First-principles data

According to CCSD(T)//ωB97X-D3(BJ), the gas-phase ion-pair formation e⁻ + Et2S2 → CH3CH2S⁺ (rearranged) + CH3CH2S⁻ + e⁻ (parent molecule: diethyl disulfide) (remark: not checked against measurements) has a thermochemical threshold energy at 0 K of 8.07 eV.